With DFT-r2SCAN, we obtain for amorphous Mg0.8Zr0.2O1.2 on 4H-SiC (remark: a learned potential made the glass) a mass density of the insulator of 3.572 g/cm3 and an electronic contribution to the insulator's dielectric constant of 3.256.

Calculations on amorphous Zr0.7Nb0.3O2.15 on SiGe3 with dielectric-dependent PBE0 (remark: a learned potential made the glass; this method failed its lab check) yield a calculated energy gap of the insulator of 5.054 eV.

With r2SCAN+rVV10 with HSE06 band edges, we obtain for single-layer MoSSe (S side down) in contact with W(111) (remark: the sheet didn't stay whole; this method failed a lab check: a barrier's change between two contacts, against spectra) an electron barrier height of 0.671 eV and a hole barrier height of 1.276 eV.

Calculations on Pd7Se4(110) [P21212] grown on KNdTe2(10-14) [R-3m] with r2SCAN+rVV10 (remark: this method failed a lab check: work of separation) yield a work per unit area to separate the interface into two free surfaces of 0.89 J m⁻².